rev-vdW-DF2 predicts that the band of the symmetric O-C stretch of CH bonded to two O (mixed with the bend of CH bonded to two O; one mode per cell) at the reacting site after the step O-HfCl3* + HCOOH → O-HfCl2(O2CH)* + HCl (earlier: HfCl4 binds at O-H and loses Cl as HCl) on α-cristobalite SiO$_2$(101) with a single-silanol density of 4.9 nm⁻² (1.6 nm² cell) (remark: such values missed their lab check in r2SCAN+rVV10; the product may have lower forms) has a band position (harmonic approximation) of 1341 cm^-1.